Calculated properties

chalcopyrite cadmium silicon arsenide (space group I-42d, No. 122) | DFT-PBEsol | formation energy: -0.09 eV per atom [measured: formation enthalpy -74.5 kJ/mol]
SnFe₂Sr₃O₉ (space group P-3m1, No. 164) | DFT-r2SCAN | formation energy: -2.31 eV per atom